Simulation summary

When orthorhombic CsRbPdSe2 (cesium rubidium palladium selenide) [Imm2] is calculated with HSE12, the calculated smallest direct gap is 2.806 eV.

When Li4SeO5 [C2/c] is calculated with HSE12s, the calculated smallest direct gap is 5.474 eV.

We ran GW (G0W0@PBE) on a (010) film of IrAsTe (about 12 Å thick) and found that its calculated smallest direct gap is 1.129 eV.

When orthorhombic ordered GaSe0.5S0.5 [Pmn21] is calculated with sX-LDA, the calculated smallest direct gap is 1.797 eV.